Task: estimate the PBE+D3(BJ) result for WTaSSe₃ in P3m1.
Answer: near-Fermi-level density of states (DOS, window half-width ≈ 0.2 eV) 0.434 states/eV per atom, G_H 35.80 GPa, aggregate Young's modulus Y (VRH) 88.84 GPa, c11 185.1 GPa, c12 51.48 GPa and c13 10.75 GPa

Q: What does WC give for Hf2MoN3 in Immm (at 12 GPa)?
A: The near-Fermi-level density of states (DOS, window half-width ≈ 0.2 eV) is 0.350 states/eV per atom.

Task: estimate the SCAN result for SnRuBa₂O₆ in Fm3̄m (P = 6 GPa) (remark: doubtful: the run may have ended in a false, metastable or unconverged electronic or spin state).
Answer: near-Fermi-level density of states (DOS, window half-width ≈ 0.2 eV) 0.852 states/eV per atom and largest atomic spin magnetic moment 0.000 μB

Q: What does PBE give for WNbO₄ in Cmmm (uniaxially strained by +0.8% along [010])?
A: The near-Fermi-level density of states (DOS, window half-width ≈ 0.2 eV) is 0.478 states/eV per atom.

Task: estimate the LDA result for Ge₂In₂STe₄ in Cm.
Answer: near-Fermi-level density of states (DOS, window half-width ≈ 0.2 eV) 0.130 states/eV per atom

Q: What does r2SCAN give for SnNbPb₂O₆ in I4/m?
A: The near-Fermi-level density of states (DOS, window half-width ≈ 0.2 eV) is 0.571 states/eV per atom.

Task: estimate the rSCAN result for BaSrGa4 in Pmmm.
Answer: near-Fermi-level density of states (DOS, window half-width ≈ 0.2 eV) 0.430 states/eV per atom

Task: estimate the PBE result for ordered In₀.₅Ga₀.₅P₀.₅Sb₀.₅ in P3m1 (biaxial ε_∥ = -2%, (0001) plane).
Answer: near-Fermi-level density of states (DOS, window half-width ≈ 0.2 eV) 0.189 states/eV per atom, mean Fermi velocity ⟨v_F⟩ 3.418 10⁵ m/s, E_strain 6.906 meV atom⁻¹ and average in-plane stress (tensile positive) -1.932 GPa

Q: What does PBEsol give for a sheet of chromium antimony trisulfide (in-plane ε_xx = ε_yy = -2.4%)?
A: The near-Fermi-level density of states (DOS, window half-width ≈ 0.2 eV) is 0.379 states/eV per atom, the spin polarization near the Fermi level is 70.02 %, the largest atomic spin magnetic moment is 2.672 μB, the E_strain is 7.431 meV atom⁻¹ and the mean normal membrane stress (tension positive) is -1.915 N/m.

Q: What does PBEsol give for WNb₂Ta₂C₅ in R3̄m (biaxial ε_∥ = -2%, (0001) plane) (remark: doubtful: the k-mesh, or the interpolation on it, may be too coarse)?
A: The near-Fermi-level density of states (DOS, window half-width ≈ 0.2 eV) is 0.345 states/eV per atom.

Q: What does rev-vdW-DF2 give for TaPtSe4 in P2/m?
A: The near-Fermi-level density of states (DOS, window half-width ≈ 0.2 eV) is 0.524 states/eV per atom.

Q: What does PBE give for Mo₃B in Cmcm?
A: The near-Fermi-level density of states (DOS, window half-width ≈ 0.2 eV) is 0.671 states/eV per atom, the G_H is 114.0 GPa, the aggregate Young's modulus Y (VRH) is 300.0 GPa, the Voigt-Reuss-Hill Poisson ratio ν_VRH is 0.316, the aggregate compressional wave velocity V_P is 6.737 km s⁻¹ and the transverse sound velocity v_t of the polycrystalline aggregate is 3.491 km s⁻¹.